Calculated properties

Compound; Method; Remark; Result
surface reaction Ta(CH3)I4* + H* → TaI4* + CH4* on the Al-terminated Al3Ta(110) surface; harmonic transition-state theory on rev-vdW-DF2; this method missed its lab check on barriers; "log10 of the forward rate constant in site⁻¹ s⁻¹ at 200 °C and unit coverages 5.2; log10 of the forward rate constant in site⁻¹ s⁻¹ at 300 °C and unit coverages 6.6; log10 of the forward rate constant in site⁻¹ s⁻¹ at 400 °C and unit coverages 7.6; log10 kb (s⁻¹ per site, unit coverages) at 300 °C -9.2"
the reaction CH3CH* → CH3C* + H* on Si-terminated NiSi2(111); harmonic transition-state theory on RPBE//rev-vdW-DF2; -; "lg(k_fwd/s⁻¹) at 200 °C -2.1; lg(k_fwd/s⁻¹) at 300 °C 0.6; lg(k_fwd/s⁻¹) at 400 °C 2.5; log10 kb (s⁻¹ per site, unit coverages) at 300 °C 4.2"
dissociation of adsorbed SiH3I into adsorbed SiH2I and an adsorbed H atom on Ni-terminated δ-Ni2Si(100) (axes b < a < c); harmonic transition-state theory on optB88-vdW//rev-vdW-DF2; "the same calculation in rev-vdW-DF2 missed its lab check on barriers; it probably has a faster way to split"; "lg(k_fwd/s⁻¹) at 200 °C 13.0; lg(k_fwd/s⁻¹) at 300 °C 13.0; lg(k_fwd/s⁻¹) at 400 °C 13.0; log10 of the probability of reaction per surface impingement from the gas at 300 °C 0.0"
the reaction CHC* → CH* + C* on Al/Sc-terminated Al3Sc(111); harmonic transition-state theory on RPBE//rev-vdW-DF2; -; "lg(k_fwd/s⁻¹) at 200 °C 0.5; lg(k_fwd/s⁻¹) at 300 °C 2.8; lg(k_fwd/s⁻¹) at 400 °C 4.3"
the reaction MoF5* + SiCl3* → MoF4* + SiCl3F* on Si-terminated hexagonal MoSi2(10-11); harmonic transition-state theory on optB88-vdW//rev-vdW-DF2; "the same calculation in rev-vdW-DF2 missed its lab check on barriers; the surface itself rearranges; further bonds break past the saddle"; "log10 of the forward rate constant in site⁻¹ s⁻¹ at 200 °C and unit coverages -2.0; log10 of the forward rate constant in site⁻¹ s⁻¹ at 300 °C and unit coverages 0.7; log10 of the forward rate constant in site⁻¹ s⁻¹ at 400 °C and unit coverages 2.6; log10 kb (s⁻¹ per site, unit coverages) at 300 °C -2.5"
the reaction MoH2(Cp)* → MoH(Cp)* + H* on Mo(110); harmonic transition-state theory on RPBE//rev-vdW-DF2; -; "lg(k_fwd/s⁻¹) at 200 °C 8.8; lg(k_fwd/s⁻¹) at 300 °C 9.5; lg(k_fwd/s⁻¹) at 400 °C 10.0; log10 kb (s⁻¹ per site, unit coverages) at 300 °C 13.1"
the reaction BHCl* → BCl* + H* on Co(0001); harmonic transition-state theory on rev-vdW-DF2; this method missed its lab check on barriers; "lg(k_fwd/s⁻¹) at 200 °C 13.0; lg(k_fwd/s⁻¹) at 300 °C 13.1; lg(k_fwd/s⁻¹) at 400 °C 13.1; log10 kb (s⁻¹ per site, unit coverages) at 300 °C 10.9"
CuCl_ads → Cu_ads + Cl_ads on θ-CuAl2(001), Al-terminated; harmonic transition-state theory on RPBE//rev-vdW-DF2; "the surface itself rearranges; no saddle, as the path falls straight to the products"; "lg(k_fwd/s⁻¹) at 200 °C 9.5; lg(k_fwd/s⁻¹) at 300 °C 10.1; lg(k_fwd/s⁻¹) at 400 °C 10.4; log10 kb (s⁻¹ per site, unit coverages) at 300 °C 10.3; log10 of the probability of reaction per surface impingement from the gas at 300 °C 0.0"